First-principles data

gaseous Ru(allyl)Br(CO)3, name: (allyl)bromotricarbonylruthenium by binary-encounter-Bethe (BEB) theory on G0W0 levels//ωB97X-D3(BJ) (remark: not checked against measurements) → total electron-impact ionization cross section at 10 eV 0.439 Å², total electron-impact ionization cross section at 12 eV 2.14 Å², total electron-impact ionization cross section at 15 eV 4.98 Å², total electron-impact ionization cross section at 20 eV 10.3 Å², total electron-impact ionization cross section at 30 eV 18.6 Å², total electron-impact ionization cross section at 50 eV 25.4 Å²